compound	case	method	remark	result
the reaction SiH3Cl* → SiH3* + Cl* on Si-terminated TaSi2(10-12)	-	optB88-vdW//rev-vdW-DF2	the same calculation in rev-vdW-DF2 missed its lab check; it probably has a faster way to split	activation barrier from the adsorbed reactant 0.30 eV; energy of the transition state relative to the gas-phase reactant -0.50 eV
gas-phase dissociation WO2(NEtMe)2⁻ → WO2(NEtMe)⁻ + NEtMe	-	ωB97M-V//ωB97X-D3(BJ)	not checked against measurements	dissociation energy at 0 K 2.60 eV
bare RuAl(110)	surface Al atom (bonded to 6 Ru and 3 Al, and to O of the adsorbate; level with the adsorbate-free surface's top heavy atom) beside reacted HCOOH (split into CHO2 (on Al and Ru) and H (on Ru)), coverage 1.00 per nm²	r²SCAN+rVV10	other products may be lower	shortest bond length Al-Ru 2.52 Å; longest bond length Al-Ru 2.74 Å; shortest bond length Al-Al 2.91 Å; longest bond length Al-Al 3.01 Å; bond length Al-O (to the adsorbate) 1.90 Å
Ga–As bond cleavage in Ga(OH)₂(H₂O)-AsH₂ (a cluster model of GaAs) by H₃PO₄ in aqueous solution	extra explicit waters: 6, etchant: 1 M, path: new group binds to the metal first	r²SCAN-D4/SMD//B3LYP-D4	this method missed its lab check; a structure keeps a stray imaginary mode; includes the metal's uptake of water; the metal may hold too few waters	Gibbs energy of the product complex relative to the separated reactants (25 °C) -31.0 kJ/mol
amorphous phase of In-Ga-Zn-O with 2:1:1 cation stoichiometry	In atom (neighbours O at 2.06, 2.13, 2.19, 2.26 and 2.34 Å; nearest metal In at 3.04 Å; 2.49 Å from the defect) at an O vacancy (charge +1; the missing O was bonded to 4 In; nearest metals In at 1.9 Å, In at 2.3 Å, In at 2.5 Å, In at 2.7 Å and In at 3.6 Å)	HSE06 on r²SCAN geometries	not checked against measurements; a learned potential made the glass; this method's Ga and In couplings were 30 to 70% too small in two measured radicals; the isotropic part lacks core polarization; this form is never the stable one in HSE06	isotropic ¹¹⁵In hyperfine coupling 172 MHz; principal ¹¹⁵In hyperfine value (smallest in size) 163 MHz; principal ¹¹⁵In hyperfine value (middle in size) 164 MHz; principal ¹¹⁵In hyperfine value (largest in size) 190 MHz
P42/nmc Zr:HfO₂ (75% Zr on the cation sublattice, dopants filling adjacent (100) cation planes in sequence, indexed in the polar-phase cell)	σ = 0, Zr₂₄Hf₈O₆₄ supercell	r²SCAN+rVV10	-	mean Bader charge of Zr 2.70 e; mean Bader charge of Hf 2.74 e; mean Bader charge of O -1.35 e
fcc Cu	Cu-vacancy-assisted migration of Cu-site Ge, path: the lowest for long-range travel	DFT (PBEsol)	a rival form or path lies close; this method missed its lab check	migration volume (positive if pressure raises the barrier) 1.8 Å³; slope of the migration barrier with tensile biaxial strain in the (111) plane (minimum over orientations) -29 meV/%; slope of the migration barrier with tensile biaxial strain in the (111) plane (maximum over orientations) -16 meV/%; slope of the migration barrier with tensile strain under uniaxial stress along [100] (minimum over orientations) -58 meV/%; slope of the migration barrier with tensile strain under uniaxial stress along [100] (maximum over orientations) 24 meV/%
hafnon (HfSiO₄)	B_Si defect, charge +1, spin 1, about C2v symmetry, nucleus: O with 1 Si at 1.63 Å and 2 Hf at 2.07 to 2.39 Å, 2.82 Å from the atom with the most spin, mean of 2 alike	PBEsol on HSE06 geometries	a lower, rearranged state exists; another electronic state than HSE06's	isotropic ¹⁷O hyperfine coupling a 0.08 MHz; axial ¹⁷O hyperfine coupling b (A∥ = a + 2b) 1.27 MHz; net spin on the atom (in its Voronoi cell) 0.036 electrons